First-principles data

[DFT-PBE] TiCuAl2 (Imm2), (100) surface, 4.1 Å film: surface energy γ = 1.52 J/m²
[rigid-ion Morse (force field)] (111) cuprous oxide surface (Pn-3m, #224), 12.5 Å film: surface energy γ = 0.73 J/m²
[DFT-PBE] (100) Pt2Si2Y surface (P4/nmm, #129), 4.2 Å film: surface energy γ = 1.32 J/m²
[PET-OMAD-S (machine-learned potential)] (010) CoNiSi2 surface (Pmc2_1, #26), 5.8 Å film: surface energy γ = 3.29 J/m²
[DFT-PBE] (010) CGe3Si3Sn surface (Cm, #8), 3.8 Å film: surface energy γ = 0.61 J/m²
[DFT-PBE] L10 PdAu (P4/mmm), (110) surface, 12.0 Å film (remark: doubtful: it includes the strain energy of another functional's geometry): surface energy γ = 1.21 J/m²
[DFT-PBE] half-Heusler TiCoSb (F-43m), (110) surface, 8.3 Å film: surface energy γ = 1.72 J/m²
[PET-OMat-S (machine-learned potential)] (11-20) CdS2Zn surface (P3m1, #156), 9.8 Å film: surface energy γ = 0.29 J/m²
[rigid-ion Morse (force field)] GeSiO4 (P21212), (010) surface, 7.0 Å film: surface energy γ = 2.00 J/m²
[MACE-MPA-0 (machine-learned potential)] (100) Mg3O5Zn2 surface (C2/m, #12), 17.3 Å film: surface energy γ = 2.06 J/m²
[DFT-PBEsol] (001) CoPtSi2 surface (P2_1, #4), 9.4 Å film: surface energy γ = 1.42 J/m²
[DFT-r2SCAN] (010) AlAs3Ga2 surface (Imm2, #44), 12.1 Å film: surface energy γ = 0.70 J/m²